Simulation summary

formula, space group, theory, remark, adsorption energy of O less that of CO by r2SCAN [eV]
RhPt, #166, r2SCAN, +2.30 eV on another face, 2.715